[G0W0@ωB97X-D3(BJ)//ωB97X-D3(BJ)] gaseous i-C3F7I, name: heptafluoro-2-iodopropane: electron binding energy of occupied level 1, numbered downward from the highest with degenerate levels taken together = 10.8 eV, electron binding energy of occupied level 2, numbered downward from the highest with degenerate levels taken together = 13.2 eV, electron binding energy of occupied level 3, numbered downward from the highest with degenerate levels taken together = 14.1 eV, electron binding energy of occupied level 4, numbered downward from the highest with degenerate levels taken together = 15.9 eV, electron binding energy of occupied level 5, numbered downward from the highest with degenerate levels taken together = 16.3 eV, electron binding energy of occupied level 6, numbered downward from the highest with degenerate levels taken together = 16.7 eV
[LAK on r2SCAN geometries] P-4m2 Si₃Ge with 3.8×10²⁰ Te atoms/cm³ occupying 3.12% of the Ge positions, ordered alloy phase, periodic dopants in the neutral charge state, undoped r2SCAN lattice vectors, spin-orbit effects omitted (remark: not checked against measurements): EC at 0.33 of ΓZ minus E_CBM (undoped host) = 0.156 eV, doping-induced change in the energy of the conduction valley at 0.33 of the way along Γ→Z relative to the CBM = 0.171 eV
[rev-vdW-DF2] ZrS₂ monolayer on a polar CuInP₂Se₆ monolayer, ZrS₂ on the polar layer's Cu-bearing face, √3×√3 on 1×1 cells twisted by 30°, polar layer strained to fit with its dipole pointing at the interface (remark: not checked against measurements; rough, as the gap is nearly or fully closed): electrostatic potential jump across the slab, top minus bottom vacuum = 0.121 V
[HSE06-D3(BJ)//r2SCAN+rVV10] α-quartz SiO₂(0001) with a silanol number of 9.7 OH/nm² (all geminal), etch step (*O)Si(OH)3 + H2O(g) + H2O(g) → *OH + H2O(g) + Si(OH)4(g) (H2O breaking the last Si-O back bond, with a second H2O as the proton's relay; once the site has reacted with 1 H2O), lateral cell size: 1.44 nm² (remark: not checked against measurements): E(slab with both reactants co-adsorbed) − E(slab) − ΣE(isolated molecules) = -1.28 eV
[r2SCAN on r2SCAN+rVV10 geometries] amorphous Zn2SiO4, reaction Zn-O + H2 → Zn-H + H-O of one molecule with one Zn-O bond, at one 2.07 Å bond picked as typical, with the attacked Zn bonded to 5 O, and the leaving O to 1 Si and 3 Zn at angles of 96°, 117° and 121° to the bond (remark: barely checked against measurements; a learned potential made the glass; probably about 0.2 eV too low, to judge by coupled cluster on molecules; the search is unsure in glasses with a metal; reducing the cations instead may be far more favourable; a higher saddle may lie on the way): barrier height ΔE‡ relative to the infinitely separated molecule and glass = 1.94 eV, ΔE‡ relative to the molecule's lowest minimum beside the bond = 1.03 eV
[HSE06 ΔSCF on r2SCAN+rVV10 geometries] hydroxylated alpha-phase Al₂O₃ (0001) with 15.3 × 10¹⁴ bridging OH groups per cm², C atom (in CH3AlClO3; bonded to 3 H and O) of the adsorbed product of the step O-AlMeCl* + O3 → O-AlCl(OOOMe)* (earlier: AlMe2Cl monomer binds at O-H and loses Me as CH4), coverage 0.73 × 10¹⁴ cm⁻² (remark: not checked against measurements; the product may have lower forms): C 1s binding energy shift relative to C bonded to 3 H and Al in gas-phase AlMe2Cl = 0.60 eV
[DFT (r2SCAN)] zinc-blende aluminum phosphide in F4̄3m, #216, Pt_Al center: shortest Pt–P separation, defect charge +2 = 2.33 Å, Δr(Pt) from the lattice site, q = +2 = 0.02 Å, shortest Pt–P separation, defect charge -2 = 2.35 Å, Δr(Pt) from the lattice site, q = -2 = 0.08 Å
[DFT (r2SCAN)] h-boron nitride, Vac_B-Si_B complex, at the measured lattice, charge -2, atom: B with 4 N at 1.54 to 1.63 Å, 2.9 Å from the defect: ground-state partial charge on boron from Bader analysis = 2.24 e, Δq_Bader(B) relative to the pristine bulk = 0.02 e
[HSE06 on r2SCAN geometries] amorphous In-Ga-Zn oxide (In:Ga:Zn = 2:1:3), O atom (bonded to 2 In and 1 Zn; 2.67 Å from the defect) at interstitial H (charge +1; as a hydroxyl; nearest metals Zn at 2.4 Å, In at 2.5 Å, Zn at 2.7 Å, In at 2.7 Å and Ga at 3.0 Å) (remark: such values missed their lab check; a learned potential made the glass; includes a lasting rearrangement of the glass): ¹⁷O quadrupolar coupling constant C_Q = 5.17 MHz
[DFT (r2SCAN)] amorphous 1:2:1 indium-gallium-zinc oxide, Ga atom (bonded to 5 O; 3.93 Å from the defect) at an O vacancy holding one H (charge -1; as H on metal; the missing O was bonded to 2 In and 1 Ga; nearest metals Zn at 1.6 Å, Ga at 1.7 Å, In at 2.3 Å, In at 2.5 Å and In at 3.7 Å) (remark: not checked against measurements; a learned potential made the glass; metals trap two of the electrons, and in HSE06 such forms are almost never as stable as charge +1; without the cell's charged background, about 0.2 eV higher per unit of positive charge; with the core hole its sign may differ): initial-state Ga 1s core-level binding energy shift relative to the Ga average in the defect-free film = 0.08 eV, Ga 1s binding energy shift without final-state effects, relative to the same atom in the absence of the defect = 0.06 eV
[PBE0-D3(BJ)/SMD//B3LYP-D4] the aqueous cleavage of the W-N bond of WO2(OH)-NHWO2OH (a cluster model of the oxidised surface of a nitride of W) by OH⁻, 3 further explicit waters, etchant at 1 mol/L, hydrolysis (remark: this method missed its lab check; includes the metal's uptake of water; the metal may hold too few waters; forms with a further bridge, which can be much lower, were left out): Gibbs energy change ΔG for forming the prereaction complex from the separated reactants at 25 °C = -109.2 kJ/mol, free energy change from the separate reactants to the W-N bond-breaking transition state at 25 °C = -100.9 kJ/mol, G(product complex) − G(separated reactants) at 25 °C = -173.8 kJ/mol
[RPBE at r2SCAN's lattice] wurtzite aluminum nitride in P6₃mc, #186, S_N-C_N complex, q = 0, point group Cs: average distance between the defect C atom and 4 neighboring Al atoms = 1.894 Å
[DFT-PBEsol] polar orthorhombic (Pca21) Hf0.5Zr0.5O2 with Sn on 6.25% of the cation sites, (111) film at -2% biaxial strain, one quasi-random Hf15Zr15Sn2O64 cell, single domain, axis 1 the long one and 3 along the polarization as counted from fluorite (remark: not checked against measurements): d33,f (clamped film, out-of-plane) = -3.12 pm/V
[LAK on r2SCAN geometries] amorphous 5:1:6 indium-gallium-zinc oxide, Zn atom (bonded to 4 O at 1.88 to 2.09 Å), undefected host, quenched structure no. 6 (remark: such values missed their lab check; a learned potential made the glass): ⁶⁷Zn quadrupolar coupling constant C_Q = -26.1 MHz
[optB88-vdW//rev-vdW-DF2] reaction SiH3N(CH3)2* → N(CH3)2* + SiH3* on Si-terminated PtSi(011) (axes b < a < c) precovered with 5.1 F per nm², periodic surface cell of 1.58 square nanometres (remark: the same calculation in rev-vdW-DF2 missed its lab check on clean surfaces' barriers; the surface itself rearranges; the layer rearranges into a higher form than its reference, and a lower one may exist; any barrier to entering the layer is left out): energy of the activated complex relative to the reactant in the gas phase = 0.06 eV
[r2SCAN+rVV10] vitreous GeSe₂, one CH4 molecule, at one cell's bottleneck, in a ring of 10 Ge and 10 Se atoms, centred 2.56 Å from the nearest atom of the undisturbed glass, closest contact H to Se 2.61 Å, at the transition state (remark: a learned potential made the glass): rigid-host harmonic frequency ω of guest mode 13 (in descending order of frequency) = 210 1/cm, rigid-host harmonic frequency ω of guest mode 14 (in descending order of frequency) = 170 1/cm